Relaxed structures from a DFT study of Hf on Zr's site next to Ti on Zr's site in ZrO2 (P21/c)

They can include metastable forms, forms that only their symmetry keeps from distorting, and reference structures, such as a clean host or a free molecule. Many lattices were held, and may come from another functional. Learned potentials proposed many of the starting structures, and made any amorphous part.

A supercell with the defect (1 Hf, 96 O, 1 Ti and 46 Zr atoms, charge -2, net moment 2 μB), relaxed in HSE06:
144
Lattice="-4.2917 -10.4497 -5.2508 4.2917 -10.4497 5.2508 -11.1685 5.2249 5.2802" pbc="T T T"
Zr -3.431 -10.285 -3.74
O -4.954 -9.096 -2.749
O -4.417 -11.744 -2.462
O -4.493 -6.565 -2.497
O -2.575 -14.736 -1.85
O -7.778 -9.534 -1.799
O -2.604 -9.54 -1.842
O -2.606 -4.331 -1.842
Zr -6.069 -10.711 -1.564
Zr -6.053 -5.437 -1.514
Zr -3.835 -13.277 -1.12
Zr -8.969 -8.057 -1.087
Zr -3.815 -8.074 -1.105
O -2.108 -17.374 -0.787
O -7.279 -12.167 -0.758
O -2.097 -12.162 -0.784
O -12.385 -6.968 -0.794
O -7.258 -6.93 -0.778
O -2.107 -6.94 -0.784
O -0.254 -19.622 -0.121
O -5.395 -14.396 -0.088
O -0.22 -14.406 -0.125
O -10.524 -9.183 -0.103
O -5.378 -9.183 -0.12
O -0.223 -9.194 -0.125
O -10.539 -3.96 -0.103
O -0.177 -4.007 -0.149
O -5.419 -3.949 -0.121
O -4.937 -11.733 0.141
O -10.073 -6.489 0.146
O -4.922 -6.489 0.127
O -3.046 -13.967 0.787
O -3.047 -8.751 0.79
O -8.204 -8.724 0.82
O -13.368 -3.52 0.811
O -8.211 -3.506 0.811
O -3.079 -3.537 0.786
Zr -1.339 -18.063 1.106
Zr -6.497 -12.843 1.118
Zr -1.338 -12.844 1.106
Zr -11.648 -7.615 1.117
Zr -6.481 -7.615 1.106
Zr -1.339 -7.617 1.11
Zr -11.669 -2.401 1.125
Zr -6.487 -2.39 1.112
Ti -1.289 -2.39 1.073
Zr -4.245 -15.444 1.536
Zr 0.91 -15.449 1.529
Zr -9.396 -10.225 1.544
Zr -4.253 -10.234 1.523
Zr 0.912 -10.234 1.531
Zr -9.401 -5.002 1.548
Zr -4.222 -4.974 1.519
Zr 0.876 -4.962 1.528
Zr -4.204 0.203 1.552
O -2.533 -16.56 1.844
O -2.546 -11.362 1.844
O -7.687 -6.118 1.845
O -2.533 -6.137 1.849
O -7.691 -11.344 1.859
O -12.824 -6.118 1.851
O -7.697 -0.901 1.852
O -2.554 -0.845 1.868
O -5.815 -14.33 2.525
O -0.651 -14.333 2.505
O -10.951 -9.101 2.523
O -5.813 -9.12 2.508
O -0.665 -9.118 2.499
O -10.961 -3.878 2.526
O -5.818 -3.883 2.515
O -5.819 1.349 2.521
O -0.641 -3.942 2.579
O -5.353 -17.014 2.761
O -10.511 -11.788 2.777
O -5.363 -11.796 2.77
O -0.209 -11.788 2.753
O -10.503 -6.564 2.778
O -5.372 -6.59 2.763
O -0.198 -6.588 2.755
O -10.513 -1.343 2.781
O -5.372 -1.348 2.771
O -8.636 -14.788 3.439
O -3.483 -14.768 3.428
O -8.632 -9.556 3.445
O -3.481 -9.556 3.417
O 1.675 -9.541 3.413
O -8.632 -4.33 3.44
O -3.496 -4.344 3.446
O -8.636 0.902 3.431
Zr -6.929 -15.907 3.743
Zr -12.083 -10.669 3.746
Zr -6.925 -10.674 3.749
Zr -1.764 -10.676 3.735
Zr -12.089 -5.45 3.749
Zr -6.915 -5.449 3.735
Zr -1.751 -5.426 3.726
Zr -6.933 -0.21 3.739
Zr -12.067 -0.223 3.771
Zr -9.841 -13.297 4.183
Zr -4.683 -13.284 4.173
Zr 0.526 -13.277 4.2
Zr -9.831 -8.056 4.176
Zr -4.664 -8.06 4.158
Zr 0.478 -8.063 4.152
Zr -9.834 -2.835 4.182
Zr -4.679 -2.839 4.165
Hf -9.858 2.402 4.201
O 2.185 -12.137 4.433
O -8.124 -12.174 4.475
O -2.982 -12.155 4.478
O -2.963 -6.953 4.468
O -8.116 -6.942 4.474
O -8.122 -1.716 4.482
O -6.239 -9.18 5.142
O -1.092 -9.174 5.121
O -6.246 -3.959 5.144
O -10.814 3.97 5.315
O -10.94 -11.719 5.406
O -5.802 -11.721 5.399
O -0.648 -11.716 5.385
O -10.934 -6.504 5.408
O -5.783 -6.493 5.383
O -0.635 -6.48 5.382
O -10.943 -1.296 5.417
O -5.796 -1.267 5.401
O -9.059 -8.734 6.066
O -3.909 -8.739 6.055
O 1.229 -8.701 6.053
O -9.062 -3.513 6.067
O -3.922 -3.507 6.069
O -9.041 1.715 6.052
Zr -7.347 -7.612 6.371
Zr -2.193 -7.621 6.357
Zr -7.362 -2.38 6.382
Zr -5.11 -10.222 6.805
Zr -5.114 -5.007 6.796
O -8.551 -11.351 7.105
O -8.541 -6.116 7.098
O -3.391 -6.118 7.09
O -8.558 -0.896 7.113
O -6.674 -9.101 7.773
O -6.665 -3.874 7.776
O -6.209 -6.583 7.994
Zr -7.782 -5.478 9.028
